Q: What does DFT-r2SCAN give for monoclinic Cu2SiTe3 (space group No. 9)?
A: The largest principal value of the r2SCAN BTE lattice thermal conductivity tensor at 300 K is 6.49 W/(m K).

Q: What does DFT-r2SCAN give for BaMg5Bi4 (space group P-3m1)?
A: The compression modulus is 38 GPa.

Q: What does DFT-r2SCAN give for monoclinic calcium zinc oxide CaZn3O4 (space group No. 8)?
A: The r2SCAN-calculated ε_inf is 4.01.

Q: What does Eliashberg theory (on r2SCAN's linear response, with PBEsol's spin-orbit correction) give for Y5HfIr6 (space group Cmmm)?
A: The Sommerfeld constant from r2SCAN with any spin-orbit coupling correction included is 11.06 mJ/(mol K²), the anisotropic Migdal–Eliashberg critical temperature Tc (r²SCAN, SOC-corrected where applicable) is 0.0 K, the electron-phonon coupling strength from r²SCAN with any correction for spin-orbit interaction is 0.12, the superconducting critical temperature Tc (isotropic Migdal–Eliashberg, r2SCAN, with any spin–orbit coupling correction) is 0.0 K, the λ⟨ω²⟩ is 22.2 meV² and the α²F-weighted log-average phonon energy from r2SCAN, including any correction for SOC is 9.5 meV.

Task: estimate the DFT-r2SCAN result for V5Se4 (space group I4/m) (no spin).
Answer: D_calc 6.20 g/cc, cohesive energy Ec 4.45 eV per atom and density of states at the Fermi energy 0.452 per eV per atom

Q: What does the Boltzmann equation for a metal (on r2SCAN's electron-phonon coupling, with PBEsol's spin-orbit correction) give for rhombohedral thorium lead carbide Th2PbC (space group No. 166)?
A: The electron λ_mfp (300 K, r2SCAN, any SOC correction applied) is 3.1 nm, the ρph(300 K) is 56.89 micro-ohm cm, the ρ(300 K) for 8 nm × 8 nm wire (r2SCAN, SOC-corrected where applicable) is 52.6 micro-ohm cm, the Drude relaxation time at 300 K (r2SCAN, with any spin-orbit correction) is 5.0 fs, the resistivity along the most resistive direction divided by that along the least resistive (r²SCAN, any spin-orbit correction included) is 4.55 and the phonon-limited resistivity at 300 K along the most conductive direction (r2SCAN, with any spin-orbit correction) is 42.10 micro-ohm cm.

Task: estimate the DFT-r2SCAN result for tetragonal copper beryllium gallium selenide CuBeGaSe3 (space group No. 122).
Answer: D_calc 5.19 g/cc, energy above the convex hull of competing phases 25 meV/atom and cohesive energy Ec 3.69 eV per atom

Q: What does r2SCAN+rVV10 give for the (120) facet of orthorhombic CCl2F2 (R-12) (space group No. 43)?
A: The γ_surf is 0.09 J/m².

Q: What does DFT-r2SCAN give for the (001) facet of tetragonal technetium cobalt germanide Tc3Co4Ge (space group No. 139)?
A: The γ_surf is 2.09 J/m².

Task: estimate the r2SCAN+rVV10 result for tetragonal copper tantalum niobium telluride Cu6TaNbTe8 (space group No. 115).
Answer: E_f -0.31 eV per atom

In the lab, WGe2 (MoSi2 type, I4/mmm) shows a density of 12.1 g/cm³ (X-ray density, Ge-rich limit of homogeneity range, X-ray powder diffraction).
Task: estimate the DFT-r2SCAN result for hexagonal WGe2 (tungsten digermanide) (space group No. 180).
Answer: D_calc 12.09 g/cc, energy above the convex hull of competing phases 222 meV/atom, cohesive energy Ec 5.02 eV per atom and density of states at the Fermi energy 0.21 per eV per atom

Q: What does HSE06+D3 give for orthorhombic SrBiO2Br (space group No. 63)?
A: The calculated band gap Eg is 4.28 eV.